Simulation summary

Calculations on an O atom (bonded to 1 In and 3 Ga; 2.88 Å from the defect) at interstitial H (charge +1; as a hydroxyl; nearest metals In at 2.5 Å, In at 2.7 Å, Ga at 2.7 Å, Ga at 2.9 Å and In at 3.1 Å) in InGaZnO$_4$ in the amorphous phase with DFT-r2SCAN (remark: such values missed their lab check; a learned potential made the glass) yield a ¹⁷O quadrupole coupling C_Q (eQV_zz/h) of -2.37 MHz and an electric field gradient asymmetry parameter of 0.83.